Computed values

| Compound | Symmetry | System | Method | Remark | Result |
|---|---|---|---|---|---|
| Mg6ZrS8 | I4/mmm | phosphorus substituting for sulfur (6-fold site), 1-in-16 replacement | r²SCAN | - | lattice parameter a 7.386 angstrom; lattice constant c 10.45 angstrom; ⟨d_NN⟩ (dopant site, 6-fold coordination) 2.623 angstrom; relative change in volume per atom 0.738 % |
| InAl5 | P4/mmm | (110) surface, 4.2 Å film | HSE03 | - | vacuum work function 4.32 eV |
| Zr5Te6 | P-3m1 | tungsten substituting for zirconium (site 2 of 4), 1-in-15 replacement | r²SCAN | - | D(E) averaged from about 0.4 eV below to about 0.4 eV above E_F 0.594 states/eV per atom |
| KHTe | P1 | - | HSE06 | doubtful | theoretical largest E_g near the Fermi energy 1.039 eV; theoretical E_gap (HOMO-LUMO) 1.039 eV |
| LiLaAg2P2 | - | (10-10) surface slab, thickness ≈ 15 Å, indices referred to the ordered cell, In substituted for the outermost Ag | PBEsol | - | D(E) averaged from about 0.2 eV below to about 0.2 eV above E_F 0.224 states/eV per atom |
| beta-Sr2SiO4 | - | cadmium substituting for silicon, 1-in-4 replacement | SevenNet-0 (machine-learned potential) | - | energy of substitution 10.09 eV |
| InAlAsSb | Pmmn | (100) surface, 22.5 Å film | LDA | doubtful: it includes the strain energy of another functional's geometry | specific surface energy 0.53 J m⁻² |
| Ca2MgNi2 | C2/m | - | PBEsol | - | lattice parameter a 6.963 angstrom; b-axis lattice constant 8.710 angstrom; lattice constant c 4.160 angstrom |